{"formula": "InAu₂AgSb₂", "sg": "P4̄m2", "xc": "r2SCAN meta-GGA", "density of states within about 0.4 eV of the Fermi level [states/eV per atom]": 0.345}
{"formula": "MgLaNO", "sg": "Pca21", "case": "(100) surface, 5.7 Å film", "xc": "HSE06 hybrid DFT", "mean distance to the nearest neighbour [Å]": 2.053, "distance between the film's outermost nuclei [Å]": 4.085, "shortest distance between two atoms [Å]": 1.890}
{"formula": "CmPt₂", "sg": "Fd3̄m", "case": "neutral Cm dopant on a platinum site (CmPt), supercell of 24 atoms", "xc": "DFT-LDA", "density of states within about 0.4 eV of the Fermi level [states/eV per atom]": 0.735, "spin polarisation near the Fermi level [%]": -26.99, "net spin moment of the cell [μB]": 61.72, "largest spin moment on one atom [μB]": 6.574}
{"formula": "Nb6VPd", "sg": "I4/mmm", "case": "(100) surface, 4.6 Å film", "xc": "SG4", "remark": "doubtful: it includes the strain energy of another functional's geometry", "surface energy [J/m²]": 2.40}
{"formula": "TlSe-type GaInTe₂(100) slab", "case": "slab thickness = 16.5 Å", "xc": "TM", "ionization energy [eV]": 4.99}
{"formula": "CoMn₂Sb", "sg": "F4̄3m", "case": "neutral antimony-on-cobalt antisite defect (SbCo), supercell of 32 atoms", "xc": "PBEsol+DMFT", "largest lasting moment of a d shell in the paramagnet [μB]": 3.315, "largest instantaneous moment of a d shell [μB]": 3.501}
{"formula": "V2W5C2N5", "sg": "P3m1", "xc": "r2SCAN meta-GGA", "lattice constant a [Å]": 2.851, "lattice constant c [Å]": 19.53}
{"formula": "TiTa₄C₅", "sg": "R3̄m", "case": "silicon dopant on a carbon site (SiC) (site 2 of 3), 1/20 substitution", "xc": "r2SCAN meta-GGA", "density of states within about 0.4 eV of the Fermi level [states/eV per atom]": 0.294}
{"formula": "Hf2ZrNbN3", "sg": "R3m", "xc": "PET-OMat-S (machine-learned potential)", "remark": "doubtful: the cell is unstable against strain in DFT", "elastic constant C44 [GPa]": 63.10, "Poisson's ratio (Hill average)": 0.314, "longitudinal speed of sound in a polycrystal [km/s]": 5.534, "transverse speed of sound in a polycrystal [km/s]": 2.883, "elastic Debye temperature [K]": 405.8}
{"formula": "CuNiCo₄(112̄0) slab", "sg": "P3m1", "case": "slab thickness = 4.9 Å", "xc": "SOGGA", "magnetic moment [μB per atom]": 1.28}
{"formula": "Ti₂Hf₄CN₅", "sg": "P3m1", "case": "neutral vacancy on the nitrogen sublattice (VN) (site 1 of 5), supercell of 48 atoms", "xc": "mBEEF", "density of states within about 0.4 eV of the Fermi level [states/eV per atom]": 0.319}
{"formula": "NiFr₂H₄", "sg": "I4/mmm", "xc": "HLE17", "electron effective mass [electron masses]": 0.61}
{"formula": "MgFeRhPt", "sg": "F-43m", "case": "(110) surface, 4.3 Å film", "xc": "HSE06 hybrid DFT", "remark": "doubtful: it includes the strain energy of another functional's geometry", "surface energy [J/m²]": 1.64}
{"formula": "TaNiP", "sg": "Pnma", "case": "neutral Ta vacancy, 24-atom cell, from the pure elements", "xc": "SOGGA", "remark": "doubtful: it includes the strain energy of another functional's geometry", "formation energy [eV]": 1.98}
{"formula": "InIrHf(101̄0) slab", "sg": "P6̄2m", "case": "slab thickness = 15.5 Å", "xc": "DFT (PBEsol)", "work function [eV]": 4.33}
{"formula": "Al₄CuCoRu₂(110) slab", "sg": "P4mm", "case": "slab thickness = 10.5 Å", "xc": "HSE06 hybrid DFT", "remark": "doubtful", "work function [eV]": 4.77}
{"formula": "CoCaTeO₅(110) slab", "sg": "C2/c", "case": "slab thickness = 10.1 Å", "xc": "PET-OMat-S (machine-learned potential)", "surface energy [J/m²]": 0.68}
{"formula": "BiKS₂(101̄0) slab", "sg": "P3̄m1", "case": "slab thickness = 10.5 Å", "xc": "HSE06 hybrid DFT", "surface energy [J/m²]": 0.28}
{"formula": "NbTi₅C₃N₃", "sg": "P3m1", "case": "fluorine dopant on a nitrogen site (FN) (site 3 of 3), 1/12 substitution", "xc": "DFT (PBEsol)", "remark": "doubtful", "substitution energy [eV]": -0.55}
{"formula": "Ni₂Rh₂AsP", "sg": "P4mm", "case": "neutral rhodium-on-arsenic antisite defect (RhAs), vs. pure elements, 24 atoms/cell", "xc": "PET-OMat-S (machine-learned potential)", "formation energy [eV]": 2.94}
{"formula": "Mg2Y3In", "sg": "P4/mmm", "case": "(110) surface, 10.6 Å film", "xc": "DFT (PBEsol)", "density of states within about 0.2 eV of the Fermi level [states/eV per atom]": 1.248}
{"formula": "In₂CdSiAs₄", "sg": "I4̄2m", "case": "neutral vacancy on the arsenic sublattice (VAs), vs. pure elements, 32 atoms/cell", "xc": "DFT-LDA", "remark": "doubtful: it includes the strain energy of another functional's geometry", "formation energy [eV]": 2.70}
{"formula": "rock-salt ZrC", "sg": "Fm-3m", "xc": "MGGAC", "density of states within about 0.4 eV of the Fermi level [states/eV per atom]": 0.132}
{"formula": "CuIr₂O₆(100) slab", "sg": "P4₂/mnm", "case": "slab thickness = 4.5 Å", "xc": "r2SCAN meta-GGA", "mean distance to the nearest neighbour [Å]": 1.880, "distance between the film's outermost nuclei [Å]": 4.235, "shortest distance between two atoms [Å]": 1.829}